Simulation summary

Task: estimate the LAK on r²SCAN geometries result for a Ga atom (bonded to 4 O; 2.60 Å from the defect) at an O vacancy (charge 0; the missing O was bonded to 1 In, 1 Ga and 1 Zn; nearest metals Zn at 2.1 Å, In at 2.3 Å, Ga at 2.5 Å, Ga at 2.6 Å and Zn at 3.2 Å) in amorphous mixed oxide of indium, gallium and zinc in the atomic proportions 3:2:1 (remark: such values missed their lab check; a learned potential made the glass).
Answer: ⁷¹Ga quadrupole coupling constant (C_Q) -25.0 MHz